PBEsol predicts that tetragonal La3ScZn4 (P4/mmm) has a lowest zone-center optical phonon frequency (negative if imaginary) of 50.75 cm⁻¹.
SevenNet-l3i5 (machine-learned potential) gives monoclinic BeSeTe3Zn3 (Cm) a lowest zone-center optical phonon frequency (negative if imaginary) of 42.80 cm⁻¹.
SevenNet-l3i5 (machine-learned potential) gives monoclinic Mg2Pd4Sn3 (C2/m) a lowest zone-center optical phonon frequency (negative if imaginary) of 40.26 cm⁻¹.
MACE-MPA-0 (machine-learned potential) gives monoclinic Ca3Ni2Sn4 (C2/m) a lowest zone-center optical phonon frequency (negative if imaginary) of 32.34 cm⁻¹.
MACE-MPA-0 (machine-learned potential) gives Mo2SiGe3 (Cm) a lowest zone-center optical phonon frequency (negative if imaginary) of 138.8 cm⁻¹.
PBEsol gives rhombohedral K4Sb2Zn (R-3m) a lowest zone-center optical phonon frequency (negative if imaginary) of 25.15 cm⁻¹.
PBEsol gives trigonal MgS3Y2 (P-3m1) a lowest zone-center optical phonon frequency (negative if imaginary) of 124.6 cm⁻¹.
MACE-MPA-0 (machine-learned potential) predicts that Pb3Sn2SSe4 (I4/mmm) has a lowest zone-center optical phonon frequency (negative if imaginary) of -42.98 cm⁻¹.
MACE-MPA-0 (machine-learned potential) predicts that tetragonal GdSn2Zn (P4/nmm) has a lowest zone-center optical phonon frequency (negative if imaginary) of 46.44 cm⁻¹.
PBEsol gives FrLiZnPo2 (I-4m2) a lowest zone-center optical phonon frequency (negative if imaginary) of 43.78 cm⁻¹.
PET-OMAD-S (machine-learned potential) gives tetragonal InNb2Ru3 (P4/mmm) a lowest zone-center optical phonon frequency (negative if imaginary) of 90.32 cm⁻¹.
r2SCAN gives Fe2CuAl3 (P4/mmm) (remark: doubtful) a lowest zone-center optical phonon frequency (negative if imaginary) of 133.4 cm⁻¹.